Calculated properties

DFT-r2SCAN run on Al3O5 [#12] finished: cell volume per atom = 10.3 Å³ per atom
r2SCAN+rVV10 run on RhNbF8 [#14] finished: cell volume per atom = 13.7 Å³ per atom
DFT-r2SCAN run on Ag2Zn2O3(O2) [C2] finished: cell volume per atom = 13.5 Å³ per atom
r2SCAN+rVV10 run on GaSn2Sb [I-42d] finished: cell volume per atom = 31.8 Å³ per atom
DFT-r2SCAN run on Sn5Si [C2/m] finished: cell volume per atom = 32.3 Å³ per atom
DFT-r2SCAN run on AlRhO3 [#7], NM calculation finished: cell volume per atom = 9.6 Å³ per atom
r2SCAN+U run on CuTi2(PO4)3 [#9] finished: cell volume per atom = 12.6 Å³ per atom
DFT-r2SCAN run on La2BN3 [#63] finished: cell volume per atom = 14.3 Å³ per atom